Simulation summary

| formula | space group | functional | theoretical direct bandgap Eg,dir (G0W0 with SOC) [eV] | theoretical direct QP gap minus fundamental QP gap (G_0W_0, SOC included) [eV] |
|---|---|---|---|---|
| BiSbS3 | Pnma | G0W0 from r2SCAN (with r2SCAN's spin-orbit coupling added) | 1.51 | 0.08 |
| Ag2Al2TeSe3 | #5 | G0W0 from r2SCAN (with r2SCAN's spin-orbit coupling added) | 2.43 | 0.00 |